First-principles data

Sn2CoSc6 [No. 189] by r²SCAN -> magnitude of the spin contribution to the cobalt magnetic moment in the presence of SOC 0.56 μ_B, total spin magnetization with SOC 2.81 μB per formula unit
Pt2IrFe [No. 65] by r²SCAN -> calculated band gap with SOC 0.00 eV
PbTl2Rb2Br6 [No. 12] by r2SCAN+rVV10 -> 4p orbital population per Rb atom (occupied states) 6.0, centre of gravity of the occupied Rb 4p states with respect to the top of the valence band -9.73 eV, 6s orbital population per Tl atom (occupied states) 2.0, centre of gravity of the occupied Tl 6s states with respect to the top of the valence band -3.59 eV, 6p orbital population per Tl atom (occupied states) 0.8, 6s orbital population per Pb atom (occupied states) 2.0
C15H15MnN4O5 [No. 2] by HSE06 -> calculated minimum direct energy gap 4.70 eV, calculated band gap with SOC 4.67 eV
Ir2CrTi3 [No. 123] by r²SCAN -> d_NN(Ti–Cr) 2.60 angstrom, d_NN(Ti–Ir) 2.66 angstrom
C16H38Br2N2O2 [No. 2] by r2SCAN+rVV10 -> elastic constant C45 3.6 GPa, elastic constant C46 2.4 GPa, elastic constant C56 5.7 GPa
Cu2Al [Cmcm] by r²SCAN -> G-modulus 50.5 GPa, elastic modulus (E) 136 GPa, Poisson ratio 0.35, density 6.93 g/cm^3, B 146 GPa, universal anisotropy 3.2
In4AuIrSr2 [No. 38] by r²SCAN -> mean atomic volume 25 Å3/atom
C18H12Cl2N2O [P-1] by r2SCAN+rVV10 -> m* of holes at 4° from the c-axis 4.8 mₑ, m_h* (4° from a*) 30 mₑ
NbHfBiO6 [No. 102] by r²SCAN -> formation enthalpy -2.7 eV atom⁻¹
Ni3MnP4O16 [No. 6] by r2SCAN+U -> mean atomic volume 11 Å3/atom
KPbB5O9 [P21/c] by HSE06 -> calculated energy band gap 6.0 eV